Simulation summary

* CsRb3Pt2Bi4 (Amm2): HSE lattice parameter a 7.013 Å, cell length b 7.589 Å, cell length c 14.77 Å, theoretical density 6.824 g/cc, average distance from each atom to its closest neighbor 3.085 Å, mean Bi–neighbor distance (3 nearest neighbors) 2.818 Å
* tetragonal AlTiW₂Ta₄ (P4/mmm), 1/1 superlattice: HSE calculated band gap 0.00 eV
* orthorhombic AlZrHf (Amm2), 1/1 superlattice: GGA-PBEsol near-Fermi-level density of states (DOS, window half-width ≈ 0.4 eV) 0.846 states/eV per atom
* rhombohedral TmNaSe₂ (R-3m): MACE-MPA-0 (machine-learned potential) average volume per atom 25.5 Å3/atom
* monoclinic Y₁₀BC (P2/m), 1/1 superlattice: r²SCAN heat of formation -0.09 eV per atom
* monoclinic BiMg₂Ba₂SbH₂ (P2₁/m), 2/2 superlattice: DD-r2SCANH calculated band gap 1.59 eV
* Cu3Au-type Ni₃Pt: PBEsol+SOC near-Fermi-level density of states (DOS, window half-width ≈ 0.4 eV) 1.552 states/eV per atom, largest atomic spin magnetic moment 0.635 Bohr magnetons, maximum absolute local orbital moment 0.096 Bohr magnetons
* tetragonal WMoB (P4/nbm), 2/2 superlattice: r2SCAN+SOC heat of formation -0.30 eV per atom
* AlB2-type yttrium diboride: GGA-PBEsol heat of formation -0.63 eV per atom
* orthorhombic MgAsP (C222), 2/2 superlattice: r²SCAN average volume per atom 22.8 Å3/atom
* orthorhombic Au₁₀CrTi (Pmma), 2/2 superlattice: BLYP net magnetic moment μ 0.39 μB per atom
* BaSrAu2As2 (P-3m1), 1 + 1 superlattice: GGA-PBEsol heat of formation -0.94 eV per atom